Calculated properties

[r2SCAN meta-GGA] tetragonal ScZr12In3 (P4/mmm): shortest Zr–Zr bond length = 3.14 Å, Zr–In nearest-neighbor distance = 3.16 Å, Sc–Zr nearest-neighbor distance = 3.17 Å
[r2SCAN meta-GGA] trigonal ZnTiTeO6 (P-31c): Te–O nearest-neighbor distance = 1.93 Å, Ti–O nearest-neighbor distance = 1.96 Å, Zn–O nearest-neighbor distance = 2.16 Å
[r2SCAN meta-GGA] Zr6Pd7Al16 (Fm-3m): Pd–Al nearest-neighbor distance = 2.52 Å, Zr–Al nearest-neighbor distance = 2.92 Å
[r2SCAN+U] monoclinic Fe3OF5 (C2/m): Fe–O nearest-neighbor distance = 1.91 Å, Fe–F nearest-neighbor distance = 1.96 Å
[r2SCAN meta-GGA] tetragonal SrPaNb2O8 (I-4): Nb–O nearest-neighbor distance = 1.87 Å, Pa–O nearest-neighbor distance = 2.38 Å, Sr–O nearest-neighbor distance = 2.52 Å
[r2SCAN+rVV10] monoclinic K2Sc2PaS6 (C2/m): Sc–S nearest-neighbor distance = 2.61 Å, Pa–S nearest-neighbor distance = 2.72 Å, K–S nearest-neighbor distance = 3.13 Å
[r2SCAN meta-GGA] hexagonal Sc2Au (P-62m): Sc–Au nearest-neighbor distance = 2.64 Å
[r2SCAN meta-GGA] Ni2As (P4/nmm): Ni–As nearest-neighbor distance = 2.29 Å
[r2SCAN+U+rVV10] C12H18Fe3N4O18 (P-1): H–O nearest-neighbor distance = 0.97 Å, H–C nearest-neighbor distance = 1.08 Å, C–O nearest-neighbor distance = 1.24 Å, N–C nearest-neighbor distance = 1.33 Å, Fe–O nearest-neighbor distance = 2.02 Å
[r2SCAN+rVV10] rhombohedral Na3La3PaS8 (R-3m): Pa–S nearest-neighbor distance = 2.74 Å, La–S nearest-neighbor distance = 2.88 Å, Na–S nearest-neighbor distance = 2.95 Å
[r2SCAN+rVV10] orthorhombic K3AlSb2 (Ibam): Al–Sb nearest-neighbor distance = 2.75 Å, K–Sb nearest-neighbor distance = 3.44 Å
[r2SCAN meta-GGA] orthorhombic CsMgZn3As2P (Pmm2): Zn–As nearest-neighbor distance = 2.48 Å, Mg–As nearest-neighbor distance = 2.56 Å, Zn–P nearest-neighbor distance = 2.59 Å, Cs–As nearest-neighbor distance = 3.79 Å
[r2SCAN meta-GGA] trigonal La2Rh3PtIn2 (P3m1): Rh–In nearest-neighbor distance = 2.73 Å, Pt–In nearest-neighbor distance = 2.75 Å, La–Rh nearest-neighbor distance = 3.02 Å
[r2SCAN meta-GGA] monoclinic ScTi2TaN4 (P2/m): Ti–N nearest-neighbor distance = 2.13 Å, Ta–N nearest-neighbor distance = 2.17 Å, Sc–N nearest-neighbor distance = 2.19 Å
[r2SCAN meta-GGA] tetragonal Zr4PdSi (P4/mcc): shortest Pd–Pd bond length = 2.68 Å, shortest Si–Si bond length = 2.68 Å, Zr–Si nearest-neighbor distance = 2.82 Å
[r2SCAN meta-GGA] monoclinic Y3Pd4Al7 (C2/m): Pd–Al nearest-neighbor distance = 2.52 Å, Y–Pd nearest-neighbor distance = 2.97 Å
[r2SCAN meta-GGA] rhombohedral Ca3Ni2Zn7 (R-3m): Ni–Zn nearest-neighbor distance = 2.44 Å, shortest Zn–Zn bond length = 2.65 Å, Ca–Ni nearest-neighbor distance = 3.11 Å, Ca–Zn nearest-neighbor distance = 3.16 Å
[r2SCAN meta-GGA] tetragonal La2Ag3ZnGa4 (P-4m2): Ag–Ga nearest-neighbor distance = 2.55 Å, Zn–Ga nearest-neighbor distance = 2.61 Å, La–Ga nearest-neighbor distance = 3.36 Å
[r2SCAN meta-GGA] LaCu4P2 (R-3m): Cu–P nearest-neighbor distance = 2.31 Å, La–P nearest-neighbor distance = 3.02 Å
[r2SCAN meta-GGA] rhombohedral Sr3Pt8Sn (R3m): shortest Pt–Pt bond length = 2.70 Å, Pt–Sn nearest-neighbor distance = 2.92 Å, Sr–Pt nearest-neighbor distance = 3.14 Å
[r2SCAN meta-GGA] La14ScSn (P4/mmm): La–Sn nearest-neighbor distance = 3.59 Å, shortest La–La bond length = 3.60 Å, La–Sc nearest-neighbor distance = 3.63 Å
[r2SCAN+rVV10] tetragonal ordered Sr0.5Ca0.5Se (P4/mmm): Ca–Se nearest-neighbor distance = 3.04 Å, Sr–Se nearest-neighbor distance = 3.04 Å
[r2SCAN meta-GGA] tetragonal Y3Pt12Al (P4/mmm): Pt–Al nearest-neighbor distance = 2.72 Å, shortest Pt–Pt bond length = 2.72 Å, Y–Pt nearest-neighbor distance = 2.87 Å
[r2SCAN meta-GGA] V6MoFe5 (Immm): V–Fe nearest-neighbor distance = 2.52 Å, V–Mo nearest-neighbor distance = 2.58 Å
[r2SCAN meta-GGA] monoclinic Nb2WMo6 (C2/m): shortest Mo–Mo bond length = 2.74 Å, Nb–Mo nearest-neighbor distance = 2.75 Å, W–Mo nearest-neighbor distance = 2.75 Å
[r2SCAN meta-GGA] Y6Ag16Al7 (Fm-3m): Ag–Al nearest-neighbor distance = 2.67 Å, Y–Ag nearest-neighbor distance = 3.13 Å
[r2SCAN meta-GGA] orthorhombic Na3PaS4 (Cmmm): Pa–S nearest-neighbor distance = 2.55 Å, Na–S nearest-neighbor distance = 2.80 Å
[r2SCAN+U] RbKPuO4 (Cmcm): Pu–O nearest-neighbor distance = 1.88 Å, Rb–O nearest-neighbor distance = 2.81 Å, K–O nearest-neighbor distance = 2.88 Å
[r2SCAN meta-GGA] CeS2 (P21/c): shortest S–S bond length = 2.13 Å, Ce–S nearest-neighbor distance = 2.86 Å
[r2SCAN meta-GGA] Ni2AlP (P21/c): Ni–P nearest-neighbor distance = 2.22 Å, Ni–Al nearest-neighbor distance = 2.38 Å
[r2SCAN+U] tetragonal Ba8Y4CuW3O24 (I4/mmm): W–O nearest-neighbor distance = 1.90 Å, Cu–O nearest-neighbor distance = 2.03 Å, Y–O nearest-neighbor distance = 2.10 Å, Ba–O nearest-neighbor distance = 2.76 Å
[r2SCAN meta-GGA] monoclinic V7As4 (C2/m): V–As nearest-neighbor distance = 2.43 Å